DFT results

[DFT (PBE)] rhombohedral Ni6Co10ZrLa2 (R3m, #160): maximum site-projected spin moment = 1.450 Bohr magnetons
[DFT (PBE)] monoclinic ordered Ba0.5Sr0.5Sb2O6 (P2/m, #10), -2.25% biaxial strain in the (001) plane: first-shell Ba bond distance (max.) = 2.674 Å, out-of-plane strain ε_⊥ for the (001) orientation = 2.107 %
[PET-OMat-S (machine-learned potential)] rhombohedral Ti2Si3C5 (R3m, #160): E_f = -0.16 eV per atom
[DFT (PBEsol)] rhombohedral ordered Ba2NCl0.2Br0.8 (R-3m, #166), +0.75% uniaxial strain along [11-20]: volume per atom = 28.5 Å3/atom
[DFT (PBE)] MgKF3 fluoroperovskite, +1.2% biaxial strain in the (001) plane: ε(0) = 7.3; vs measured: unstrained MgKF3 (Pm-3m): static permittivity 5.98
[revTPSS] hexagonal WTaN2 (P-6m2, #187): volume per atom = 10.5 Å3/atom
[DFT (PBEsol)] monoclinic ordered PbHf0.5Ti0.5O3 (P21/c, #14) (remark: doubtful): electron effective mass = 0.72 mₑ
[DFT (PBE)] orthorhombic Mn3Ta3Sb2 (Pmm2, #25): D(E) averaged from about 0.2 eV below to about 0.2 eV above E_F = 0.637 states/eV per atom, degree of spin polarisation around E_F = 30.39 %, maximum site-projected spin moment = 2.375 Bohr magnetons
[DFT-LDA] tetragonal LiOH (P4/nmm, #129): electron effective mass = 0.68 mₑ
[DFT (PBEsol)] tetragonal GeSi2 (I-4m2, #119), +1% biaxial strain in the (001) plane, other dimensions held (remark: without LO-TO splitting): top zone-centre optical mode = 467 cm-1
[DFT (PBE)] monoclinic In3PAsBi (Pm, #6), +1.6% biaxial strain in the (001) plane: first-shell Bi bond distance (max.) = 2.915 Å, out-of-plane strain ε_⊥ for the (001) orientation = -0.939 %
[DFT-LDA] CsCl-type ErMg: net magnetization = 1.13 μ_B/atom
[DFT (PBEsol)] Si11GeN16 (P1), -2% uniaxial strain along [001]: volume per atom = 10.6 Å3/atom
[DFT (PBE)] hexagonal TiCa3CAs2 (P-6m2, #187), at 2 GPa (remark: not the ground state): net magnetization = 0.17 μ_B/atom
[GFN1-xTB (tight binding)] monoclinic Ge5Si9 (C2, #5) (remark: doubtful): electron effective mass = 0.35 mₑ
[HSE06 hybrid DFT] InGaPAs (R3m), -0.5% biaxial strain in the (0001) plane: calculated direct gap E_g,dir = 0.740 eV